DFT results

When a surface Zn atom (bonded to 3 O, and to O of the adsorbate; 1.4 Å below the adsorbate-free surface's top heavy atom) beside the adsorbed product of the step OH* + CF3COOH → O2CCF3* + H2O on hydroxylated wurtzite ZnO(0001), with 5.6 bridging OH per nm² (coverage 0.92 per nm²) is calculated with PBEsol ΔSCF on r2SCAN+rVV10 geometries (remark: its lab check passed, but had no case like this; the slab has an unscreened polarization field; the slab's own field lowers the top's lines by roughly 0.2 eV against the substrate's; the product may have lower forms), the core-level Zn 2p3/2 binding-energy shift (relative to the substrate's own line) is 0.13 eV. We ran DFT-HSE06 on Tl (space group P63/mmc, hexagonal) (r2SCAN lattice parameters and atomic positions) and found that its mean Fermi velocity is 14.4 ×10⁵ m/s. We ran RPBE//rev-vdW-DF2 on CH2OH* dissociation to HCHO* + H* on the CoAl(110) surface exposing both Al and Co (remark: not checked against measurements) and found that its reaction energy (each species adsorbed separately) is -0.80 eV. When a silicon substitutional on selenium (Si_Se) in hexagonal CdSe is calculated with G0W0@r2SCAN + r2SCAN+rVV10 relaxation energies (remark: spin-orbit coupling matters here, and is left out; a charge may not be stable; an unsure finite-size correction; not converged with the cell's size; not checked against measurements), the transition level above valence band (+4/+3) is 0.33 eV. We ran ωB97M-V/SMD//B3LYP-D4 on the first transition state in the aqueous cleavage of the Si-N bond of Si(NHSiH3)2(NH2)-NH2 (a cluster model of silicon nitride) by F⁻ (3 further explicit waters, etchant at 1 mol/L, associative path; at this point: Si-F forms) and found that its Si-N Wiberg bond order (bond to the leaving group) is 0.80, its intrinsic atomic orbital charge on the central Si is 1.72 e, its intrinsic atomic orbital charge on the leaving N is -1.03 e and its Si-F Wiberg bond order (forming bond) is 0.21. When the aqueous equilibrium [Ce(HO2)(H2O)7]³⁺ ⇌ [Ce(O2)(H2O)6]²⁺ + H2O + H⁺ (ligand, in any protonation state: peroxide) is calculated with ωB97M-V/C-PCM//B3LYP-D4 with no outer waters and a literature proton hydration energy (remark: the same calculation in ωB97M-V/SMD missed its lab check; a structure keeps a stray imaginary mode), the pKa at 25 °C is -12.3. When a Ga atom (bonded to 4 O; 3.34 Å from the defect) at interstitial H (charge -1; as a hydroxyl; nearest metals Ga at 2.4 Å, In at 2.5 Å, Ga at 3.0 Å, In at 3.3 Å and Ga at 3.3 Å) in amorphous phase of In-Ga-Zn-O with 1:2:1 cation stoichiometry is calculated with DFT-r2SCAN (remark: not checked against measurements; a learned potential made the glass; metals trap two of the electrons, and in HSE06 such forms are almost never as stable as charge +1; includes a lasting rearrangement of the glass; without the cell's charged background, about 0.2 eV higher per unit of positive charge; with the core hole its sign may differ), the initial-state Ga 1s binding-energy shift (relative to its element's mean in the defect-free film) is 0.35 eV and the initial-state Ga 1s binding-energy shift (relative to the same atom without the defect) is 0.07 eV. We ran DFT-HSE06 on the hydrogen interstitial complexed with a boron substitutional on silicon (H_i–B_Si) in beta-Si3N4 (space group P63/m, hexagonal) (charge -1, spin 1/2, about C1 symmetry, nucleus: Si with 4 N at 1.73 to 1.76 Å, 2.57 Å from the atom with the most spin) (remark: this charge is never the stable one; the isotropic part lacks core polarization) and found that its principal ²⁹Si hyperfine value (smallest in size) is -2.64 MHz, its principal ²⁹Si hyperfine value (middle in size) is -2.69 MHz and its principal ²⁹Si hyperfine value (largest in size) is -3.87 MHz. We ran CCSD(T)//ωB97X-D3(BJ) on the gas-phase ion-pair dissociation e⁻ + SiH2Br2 → SiH2Br⁺ + Br⁻ + e⁻ (remark: not checked against measurements) and found that its thermochemical threshold energy at 0 K is 8.41 eV. We ran ωB97X-D3(BJ) on gaseous SiH3(OMe)⁺ (doublet, cation of: methoxysilane) and found that its Hirshfeld charge on the Si atom is 0.56 e, its least positive Hirshfeld charge on one lone H on the central Si is -0.02 e, its most positive Hirshfeld charge on one lone H on the central Si is 0.00 e, its Hirshfeld charge on the methoxo ligand is 0.47 e, its Hirshfeld spin population on the Si atom is 0.03 and its lowest Hirshfeld spin population on one lone H on the central Si is 0.00. We ran rev-vdW-DF2 on atomic fluorine adsorbed on ruthenium (0001) with carbon preadsorbed at 3.9 atoms/nm² (slab cell with a surface area of 1.02 nm²) (remark: this method missed its lab check on clean surfaces; the search may have missed a lower arrangement of the layer) and found that its adsorption energy (negative if bound) is -4.00 eV and its change in adsorption energy from the clean surface (positive if weaker) is 0.28 eV. When an O atom (of a hydroxyl; neighbours In at 2.11 Å (which has 6 O), In at 2.14 Å (6 O); H at 0.980 Å; 0.98 Å from the defect) at interstitial H (charge +1; as a hydroxyl; nearest metals In at 2.6 Å, Zn at 2.6 Å, In at 2.6 Å, Ga at 2.7 Å and Zn at 2.9 Å) in amorphous InGaZnO4 (cooled at 3 K/ps) is calculated with r2SCAN with half a core hole (remark: such values missed their lab check; a learned potential made the glass; includes a lasting rearrangement of the glass), the shift of the onset of the O K-edge absorption (relative to the same atom without the defect) is 1.80 eV and the shift of the centroid of the O K-edge absorption (relative to the same atom without the defect) is 1.46 eV. We ran transition-state theory on rev-vdW-DF2 with r2SCAN+rVV10's prefactor on an isolated Cr adatom on H-passivated Si(111) with one H per top-layer Si atom (remark: the same calculation in r2SCAN+rVV10 missed its lab check on barriers) and found that its rate per path of hopping in the easiest direction (25 °C) is 5.7e+08 s⁻¹, its rate per path of hopping in the easiest direction (100 °C) is 3e+09 s⁻¹, its rate per path of hopping in the easiest direction (250 °C) is 1.9e+10 s⁻¹ and its rate per path of hopping in the easiest direction (400 °C) is 5.5e+10 s⁻¹. When wz-GaN with a cation-site Sc concentration of 25% (zero pressure, one Ga36Sc12N48 SQS) is calculated with r2SCAN+rVV10 (remark: not checked against measurements), the static permittivity perpendicular to c (at fixed strain) is 10.39 and the static permittivity along c (at fixed strain) is 12.50. We ran ωB97M-V without VV10//ωB97X-D3(BJ) on gaseous AuH (name: gold monohydride) and found that its dipole moment is 1.76 D. When the gas-phase dissociation IrMeCl⁺ → IrCl + CH3⁺ is calculated with ωB97M-V//ωB97X-D3(BJ) (remark: not checked against measurements), the dissociation energy at 0 K is 3.70 eV. When the gas-phase reaction Ru(PhEt)(chd) → Ru(chd) + PhEt (PhEt: ethylbenzene, chd: 1,3-cyclohexadiene) is calculated with ωB97M(2)//PBE0-D3(BJ) (remark: not checked against measurements; far from the other functionals), the bond dissociation enthalpy at 298 K is 363.6 kJ/mol. When the [In(C5H10NO2S)(H2O)4]2+ cation in aqueous media (pentagonal bipyramidal, singlet, ligand bound by 1 amine N, 1 carboxyl O and 1 thioether S; ligand, in any protonation state: L-methioninate) is calculated with ωB97M-V/SMD//B3LYP-D4 with no outer waters, the Wiberg bond order from In to the ligand's carboxyl O is 0.33, the Wiberg bond order from In to the ligand's amine N is 0.35, the Wiberg bond order from In to the ligand's thioether S is 0.49, the lowest Wiberg bond order from In to water is 0.23 and the highest Wiberg bond order from In to water is 0.32. We ran optB88-vdW//r2SCAN+rVV10 on the reaction [CH2O]* + Ru(EtCp)2 → EtCp* + [CH2O]Ru(EtCp)* (Ru(EtCp)2 = bis(ethylcyclopentadienyl)ruthenium) at a full inhibitor layer of trimethoxy(propyl)silane (bound by Si(nPr)(OMe)3 → SiC5H13O2* + CH2O* + ½ H2; 2.0 per nm²) on bare tungsten(110) (in-plane cell area 1.48 nm²) (remark: not checked against measurements; from a constrained structure, not a true saddle) and found that its transition-state energy (relative to the separated reactants) is 4.67 eV and its activation barrier (from the adsorbed state) is 5.97 eV. We ran ωB97M-V//ωB97X-D3(BJ) on dissociative electron attachment to gas-phase HfH4 yielding HfH3⁻ + H (remark: not checked against measurements; a ground state's spin is unsure) and found that its thermochemical threshold energy at 0 K is 2.95 eV. When an anatase TiO2 supercell of 8 formula units with 2 Ti replaced by In and 1 O vacancy (most stable configuration found, fully relaxed cell, P1 symmetry, ideal anatase axes with a ≤ b) is calculated with DFT-PBEsol (remark: not checked against measurements; the anatase cell is probably only metastable; the anatase cell is partly reconstructed), the lattice constant a is 3.535 Å, the lattice constant b is 3.763 Å, the lattice constant c is 10.720 Å, the volume per formula unit is 34.61 Å³ and the largest deviation of a cell angle from 90° is 13.5 degrees. We ran DFT (LDA) on In/Ta co-substituted Pca2₁ Hf0.5Zr0.5O2 (In on 6.25% of cation sites, Ta on 6.25% of cation sites) (cell relaxed to zero stress, single Hf14Zr14In2Ta2O64 SQS, all units switched together through Pbcm, oxygen penetrating the cation planes) (remark: not checked against measurements) and found that its switching barrier is 143.6 meV per formula unit, its energy of the reversed state relative to the start, with the dopants left in place is 0.6 meV per formula unit and its spontaneous polarization (half the charge switched along c) is 67.1 μC/cm². We ran LC-ωPBE-D3(BJ)/SMD//B3LYP-D4 on the F⁻-induced scission of the Ti–O bond of Ti(OH)3-OSi(OH)3 (a model cluster for Ti silicate) in water (plus 3 explicit H2O, etchant conc. 1 M, route beginning with attachment of the incoming group to the metal) (remark: this method missed its lab check; the metal has fewer neighbors than in many solids, so may react far more easily than its film; the metal may hold too few waters; ωB97M-V's barriers on metals are below measured ones; forms with a further bridge, which can be much lower, were left out) and found that its Gibbs energy barrier at 25 °C (largest rise from the reactants or any minimum reached first) is 44.6 kJ/mol and its log10 of the Eyring rate per bond in s⁻¹ (25 °C, 1 mol/L of etchant) is 5.0. When AlMe3 adsorbed on fluorinated rutile TiO2(110), with 5.2 terminal F and 5.2 bridging F per nm² (coverage 0.87 per nm², reacted: split into AlCH3 (on F and O) and C2H6 (unbound), 2 Al-C bonds opened and 1 C-C bond formed) is calculated with RPBE-D3//r2SCAN+rVV10 (remark: not checked against measurements; depends on the slab's thickness; counts from the monomer, though the vapour can be largely dimers; the surface is metastable, as it has a lower form; other products may be lower), the reactive adsorption energy from the gas (negative if exothermic) is -4.40 eV. We ran DFT-r2SCAN on Mo on Al's site in wurtzite AlN (space group P63mc) (in its lowest form at each charge) (remark: not checked against measurements) and found that its relaxation volume (charge -1, Fermi level at the valence band top) is 9.3 Å³, its relaxation volume (charge -1, Fermi level at the conduction band bottom) is 2.5 Å³, its slope of the formation energy with tensile biaxial strain in the (001) plane (charge -1, Fermi level at the valence band top) is -322 meV/%, its slope of the formation energy with tensile strain under uniaxial stress along [100] (charge -1, Fermi level at the valence band top, minimum over orientations) is -124 meV/% and its slope of the formation energy with tensile strain under uniaxial stress along [100] (charge -1, Fermi level at the valence band top, maximum over orientations) is -110 meV/%. We ran DFT-r2SCAN on As on Si's site next to interstitial H in α-quartz SiO2 (space group P3221) (net spin 0 μB at charge +2 and 1 μB at charge +1) (remark: it has rearranged away from the named sites; one charge is never the lowest (negative U); the pair isn't bound at some charges) and found that its mass-weighted displacement ΔQ between the charge states (+2/+1) is 5.56 amu^½ Å and its largest displacement of an atom between the charge states (+2/+1) is 0.80 Å. When an aluminum substitutional on hafnium (Al_Hf) in ferroelectric orthorhombic HfO2 is calculated with DFT-r2SCAN, the Bader charge of the Al atom (defect charge +1) is 2.60 e and the Bader charge of the Al atom (defect charge -1) is 2.59 e. We ran rev-vdW-DF2 on the reaction 16/3 Al3Sc(s) + [Sc(N(CH3)2)3]2(g) → 4 Al4C3(s) + 4/3 ScH2(s) + 6 ScN(s) + 50/3 H2(g) (remark: this method missed its lab check, putting depositions too far uphill) and found that its electronic reaction energy is -13.16 eV, its reaction free energy with each gas at 1 bar (200 °C) is -24.70 eV, its reaction free energy with each gas at 1 bar (300 °C) is -26.25 eV and its reaction free energy with each gas at 1 bar (400 °C) is -27.86 eV. We ran ωB97M-V//ωB97X-D3(BJ) on the gas-phase dissociative ionization e⁻ + HfCp2Cl2 → HfCp2Cl⁺ + Cl + 2 e⁻ (remark: not checked against measurements) and found that its thermochemical threshold energy at 0 K is 10.55 eV. When an O atom (bonded to 1 In and 2 Zn; 3.52 Å from the defect) at interstitial H (charge -1; as a hydroxyl; nearest metals Zn at 2.3 Å, Zn at 2.5 Å, Zn at 2.6 Å, In at 2.9 Å and Zn at 2.9 Å) in amorphous phase of In-Ga-Zn-O with 1:1:2 cation stoichiometry is calculated with LAK on r2SCAN geometries (remark: such values missed their lab check; a learned potential made the glass; it may ionize in a larger cell; metals trap two of the electrons, and in HSE06 such forms are almost never as stable as charge +1; includes a lasting rearrangement of the glass), the quadrupole coupling C_Q of ¹⁷O is 3.46 MHz. When amorphous Ir80P20 (melt-quenched, atoms at rest) is calculated with LDA + Kubo-Greenwood on PBEsol geometries (remark: the same calculation in r2SCAN missed its lab check on glasses; a learned potential made the glass), the residual resistivity is 135 μΩ cm. When an O atom (bonded to 3 In; 3.81 Å from the defect) at an O vacancy holding one H (charge -1; as H on metal; the missing O was bonded to 3 In and 1 Zn; nearest metals In at 2.0 Å, In at 2.1 Å, Zn at 2.3 Å, In at 2.5 Å and Zn at 3.3 Å) in amorphous phase of In-Ga-Zn-O with 2:1:1 cation stoichiometry is calculated with DFT-r2SCAN (remark: such values missed their lab check; a learned potential made the glass; it may ionize in a larger cell; metals trap two of the electrons, and in HSE06 such forms are almost never as stable as charge +1; includes a lasting rearrangement of the glass), the quadrupole coupling C_Q of ¹⁷O is 3.63 MHz and the field-gradient asymmetry η is 0.56.